Within RPBE, O diffusion along the Σ9 (114)[1-10] symmetric tilt grain boundary in fcc Au (remark: the same calculation in r2SCAN missed its lab check) is found to have an interstitial O migration energy along [1-10] of 0.24 eV and an interstitial O migration energy along [22-1] of 0.69 eV.